According to scalar-relativistic r²SCAN, an isolated B⁰–Ti⁰ atom pair (lowest-lying state found, unrestricted orbitals) has a S² expectation value at an internuclear distance of 0.8 Å of 0.76, a S² expectation value at an internuclear distance of 0.9 Å of 0.76, a S² expectation value at an internuclear distance of 1 Å of 0.76, a S² expectation value at an internuclear distance of 1.1 Å of 0.75, a S² expectation value at an internuclear distance of 1.2 Å of 0.75 and a S² expectation value at an internuclear distance of 1.3 Å of 0.75.